## tetragonal Mg2TiO4, gallium substitutional on titanium, 1 out of 4
r²SCAN results
net spin moment of the cell: 1 μB
largest spin moment on one atom: 0.286 μB